ordered K0.25Rb0.75H [#221] was studied in B3LYP (remark: doubtful: it includes the strain energy of another functional's geometry), where its energy of mixing from RbH and KH in the Fm-3m structure equals 6.620 meV/atom.
Within PET-OMAD-S+D3(BJ) (machine-learned potential), a neutral V_Na center (13-fold site) in Na2Cu4S3 [#12] (36-site supercell, all Δμ = 0 relative to the elemental phases) is found to have a defect formation energy of 2.34 eV.